Simulation summary

With harmonic transition-state theory on optB88-vdW//rev-vdW-DF2, we obtain for the reaction TiCpCl2* → TiCpCl* + Cl* on Si/Ti-terminated C54-TiSi2(131) (axes a < b < c) (remark: the same calculation in rev-vdW-DF2 missed its lab check on barriers) a log10 of the forward rate constant in s⁻¹ (200 °C) of 6.9, a log10 of the forward rate constant in s⁻¹ (300 °C) of 7.9, a log10 of the forward rate constant in s⁻¹ (400 °C) of 8.6 and a log10 of the backward rate constant in s⁻¹ (300 °C, per site at unit coverages) of 5.2.